Measurements on Nb2O5 (orthorhombic, Pbam) find a band gap of 3.5 eV. DFT-HSE06 predicts that niobia (Pmmn, no. 59) has a calculated least direct gap of 4.50 eV.